First-principles data

HISS+SOC gives the (010) surface plane of CsBr₃ (cesium tribromide) (Pnma) (slab thickness = 16.4 Å) an electron affinity of 3.48 eV. r2SCAN+D4 predicts that a sodium atom occupying a calcium lattice site in CaO₂ (calcium peroxide) (C2/c) (1 in every 18 substituted) has a total magnetic moment per cell of 1 μ_B and a maximum site-projected spin moment of 0.099 μ_B.